Crystal & Symmetry & Case & Method & Remark & Result \\
\hline
NbPSe (011) & Immm & - & RPBE & - & adsorption energy of atomic oxygen at the GGA-RPBE level 0.55 eV \\
TiNb2C2 & C2/c & (10-1) surface & RPBE & - & adsorption energy of atomic oxygen at the GGA-RPBE level -2.603 eV \\
α-MoSi2 & I4/mmm & (001) surface, slab: large & RPBE & - & adsorption energy of atomic oxygen at the GGA-RPBE level -0.11 eV \\
GaCuMn (11-20) & P6_3/mmc & slab: large & RPBE & - & adsorption energy of atomic oxygen at the GGA-RPBE level -0.407 eV \\
Sn2Al2La3 (001) & Immm & - & RPBE & - & adsorption energy of atomic oxygen at the GGA-RPBE level -1.80 eV \\
GaTa3C2 (10-10) & P6_3/mmc & - & RPBE & - & adsorption energy of atomic oxygen at the GGA-RPBE level -1.311 eV \\
WVAsP (011) & Pmn2_1 & - & RPBE & - & adsorption energy of atomic oxygen at the GGA-RPBE level -0.97 eV \\
AlFe3Mn4 (001) & Immm & - & RPBE & - & adsorption energy of atomic oxygen at the GGA-RPBE level -1.34 eV; adsorption energy of atomic carbon at the GGA-RPBE level 0.62 eV; RPBE adsorption energy difference E_ads(C) − E_ads(O) 1.96 eV \\
IrFeBaAs2 (001) & I-4m2 & - & RPBE & - & adsorption energy of atomic oxygen at the GGA-RPBE level 0.025 eV; ΔE_OOH* (RPBE) 2.27 eV; RPBE-calculated ΔE_ads(O) − ΔE_ads(OOH) -2.24 eV \\
rock-salt PbSe & Fm-3m & (110) surface & RPBE & - & adsorption energy of atomic oxygen at the GGA-RPBE level 1.93 eV; ΔE_CO* (RPBE) -0.02 eV; RPBE-calculated ΔE_ads(O) − ΔE_ads(CO) 1.96 eV \\
Pd4Cu5 & I4/mmm & (301) surface & RPBE & - & adsorption energy of atomic oxygen at the GGA-RPBE level 1.211 eV; ΔE_OOH* (RPBE) 3.78 eV; RPBE-calculated ΔE_ads(O) − ΔE_ads(OOH) -2.56 eV \\
Bi2Ni2CoS2 (010) & C2/m & slab: large & RPBE & - & adsorption energy of atomic oxygen at the GGA-RPBE level 1.077 eV \\
SnCu5La (001) & Pnma & slab: large & RPBE & - & adsorption energy of atomic oxygen at the GGA-RPBE level -1.74 eV \\
GaCo3Fe2 (10-12) & P-3m1 & - & RPBE & - & adsorption energy of atomic oxygen at the GGA-RPBE level -0.444 eV \\
PtNb2Te6 (20-1) & C2/m & - & RPBE & - & adsorption energy of atomic oxygen at the GGA-RPBE level 1.625 eV; ΔE_OOH* (RPBE) 4.38 eV; RPBE-calculated ΔE_ads(O) − ΔE_ads(OOH) -2.76 eV \\
Ir2NbTi (102) & P4/mmm & slab: large & RPBE & - & adsorption energy of atomic oxygen at the GGA-RPBE level -1.81 eV \\
Dy2Pd2Ge3 & Cmcm & (112) surface & RPBE & - & adsorption energy of atomic oxygen at the GGA-RPBE level -1.07 eV; ΔE_CO* (RPBE) -0.74 eV; RPBE-calculated ΔE_ads(O) − ΔE_ads(CO) -0.34 eV \\
TiZrSi2 (120) & Pmn2_1 & slab: large & RPBE & - & adsorption energy of atomic oxygen at the GGA-RPBE level -1.29 eV \\
kagome FeSn & P6/mmm & (0001) surface & RPBE & - & adsorption energy of atomic oxygen at the GGA-RPBE level -0.14 eV; ΔE_CO* (RPBE) -1.39 eV; RPBE-calculated ΔE_ads(O) − ΔE_ads(CO) 1.25 eV \\
PdNiGe (001) & P4/nmm & - & RPBE & - & adsorption energy of atomic oxygen at the GGA-RPBE level 1.67 eV; ΔE_CO* (RPBE) -0.66 eV; RPBE-calculated ΔE_ads(O) − ΔE_ads(CO) 2.34 eV \\
Hf3CSb (010) & Cmcm & - & RPBE & - & adsorption energy of atomic oxygen at the GGA-RPBE level -2.637 eV \\
Ni6FeTi (201) & P4/mmm & - & RPBE & - & adsorption energy of atomic oxygen at the GGA-RPBE level -0.84 eV; ΔE_CO* (RPBE) -1.66 eV; RPBE-calculated ΔE_ads(O) − ΔE_ads(CO) 0.82 eV \\
ErPd2Ge & Pnma & - & RPBE & −1.38 eV on another face & adsorption energy of atomic oxygen at the GGA-RPBE level -0.59 eV \\
Pt5Cu6 & P1 & - & RPBE & - & adsorption energy of atomic oxygen at the GGA-RPBE level 1.179 eV; ΔE_OOH* (RPBE) 3.74 eV; RPBE-calculated ΔE_ads(O) − ΔE_ads(OOH) -2.56 eV \\